NiGe (space group No. 191) | DFT-r2SCAN | shear modulus G: 64 GPa | E: 169 GPa
RuVLiGe (space group No. 216) | DFT-r2SCAN | shear modulus G: 82 GPa | E: 214 GPa